Computed values

gaseous WCl5(NH2)⁻ (doublet, anion of: amidopentachlorotungsten) was studied in ωB97X-D3(BJ), where its maximum bond angle θ(Cl-W-N) equals 180 deg.
Within ωB97X-D3(BJ), gaseous WCl5(NCMe)⁻ (triplet, anion of: (acetonitrile)pentachlorotungsten) is found to have a maximum bond angle θ(Cl-W-N) of 180 deg.